With DFT (r2SCAN), we obtain for TiSc2CaO6 (space group R3) a hole eff. mass (ab plane) of 2.5 m0 and a hole effective mass along the c axis of 4.5 m0.
With DFT (r2SCAN), we obtain for K2FeNp3O12 (space group C2/m) a hole eff. mass (b direction) of 24 m0.
With r2SCAN+U+rVV10, we obtain for MoBaTl2Cl8 (space group P2/m) a valence-band hole effective mass at an angle of 10° to the reciprocal axis c* of 1.2 m0, a hole eff. mass (b direction) of 3.5 m0 and an effective mass of holes at 10° to the a-axis of 8.1 m0.
With DFT (r2SCAN), we obtain for RbCuAlP2O8 (space group P2_1/c) an effective mass of holes in the [101] direction of 9.4 m0.
Calculations on C6H4Ag2N4 (space group P21/c) with r2SCAN+rVV10 yield a hole effective mass m_h* at 20° from the (100) normal of 1.7 m0, a hole eff. mass (b direction) of 2.8 m0 and an effective hole mass along a direction tilted 20° from the c axis of 10 m0.
Calculations on BiVO4 (space group C2) with DFT (r2SCAN) yield an effective mass of holes at 5° to the a-axis of 1.3 m0, a hole eff. mass (b direction) of 3.0 m0 and a valence-band hole effective mass at an angle of 5° to the reciprocal axis c* of 16 m0.
With r2SCAN+U, we obtain for MoLiSb2O8 (space group Cmmm) a hole eff. mass (b direction) of 3.3 m0, a hole effective mass along [100] of 5.2 m0 and a hole effective mass along the c axis of 11 m0.
With r2SCAN+rVV10, we obtain for AuK3Cs2P2 (space group P6_3/mmc) a hole eff. mass (ab plane) of 2.2 m0 and a hole effective mass along the c axis of 0.80 m0.
With r2SCAN+rVV10, we obtain for C4H4IN3 (space group Cmce) a hole eff. mass (b direction) of 3.6 m0, a hole effective mass along the c axis of 26 m0 and a hole effective mass along [100] of 35 m0.
With r2SCAN+rVV10, we obtain for SmKSe2 (space group R-3m) a hole eff. mass (ab plane) of 0.52 m0 and a hole effective mass along the c axis of 2.8 m0.
With r2SCAN+rVV10, we obtain for C8H20Cl4CuN2O4 (space group P2_1/c) a hole effective mass along the c axis of 1.7 m0 and a hole eff. mass (b direction) of 1.9 m0.
Calculations on Mn2PO4Cl (space group Pna2_1) with r2SCAN+U yield a hole eff. mass (b direction) of 16 m0, a hole effective mass along [100] of 27 m0 and a hole effective mass along the c axis of 28 m0.
Calculations on Sr2CuGe2O7 (space group P-421m) with DFT (r2SCAN) yield a hole eff. mass (ab plane) of 7.3 m0.
Calculations on AgYF4 (space group I4_1md) with DFT (r2SCAN) yield a hole eff. mass (ab plane) of 15 m0 and a hole effective mass along the c axis of 11 m0.
Calculations on UNiSrSe3 (space group Cmcm) with DFT (r2SCAN) yield a hole effective mass along [100] of 1.9 m0, a hole eff. mass (b direction) of 2.2 m0 and a hole effective mass along the c axis of 2.8 m0.
With r2SCAN+rVV10, we obtain for GaKCl3 (space group P2_1/c) an effective mass of holes at 9° to the a-axis of 7.7 m0, a valence-band hole effective mass at an angle of 9° to the reciprocal axis c* of 11 m0 and a hole eff. mass (b direction) of 16 m0.
With r2SCAN+rVV10, we obtain for C8H16Ba2O14 (space group P-1) a m*_h (2° off [101]) of 2.4 m0 and a m*_h (22° off [10−1]) of 5.9 m0.
With r2SCAN+rVV10, we obtain for PdRb3O2 (space group Pnnm) a hole effective mass along [100] of 6.5 m0, a hole effective mass along the c axis of 10 m0 and a hole eff. mass (b direction) of 17 m0.
Calculations on NbMnMg2O6 (space group P1) with r2SCAN+U yield a m*_h (21° off [1−11]) of 2.2 m0, a m*_h (17° off [10−1]) of 6.4 m0 and a m*_h (10° off [111]) of 10 m0.
Calculations on CuTaO3 (space group C2/m) with DFT (r2SCAN) yield a m*_h (23° off [101]) of 14 m0, a hole eff. mass (b direction) of 23 m0 and a m*_h (4° off [10−1]) of 37 m0.
Calculations on IrNaCl6 (space group C2/c) with r2SCAN+rVV10 yield a hole effective mass along the c axis of 1.7 m0, a hole eff. mass (b direction) of 3.7 m0 and a m_h* (⊥ bc plane) of 34 m0.
With r2SCAN+U, we obtain for MnO2 (space group I4/m) a hole eff. mass (ab plane) of 2.7 m0 and a hole effective mass along the c axis of 4.6 m0.
Calculations on VCrMg14O16 (space group P4/mmm) with r2SCAN+U yield a hole eff. mass (ab plane) of 25 m0.
Calculations on Li4InBr5 (space group P3m1) with r2SCAN+rVV10 yield a hole eff. mass (ab plane) of 2.5 m0.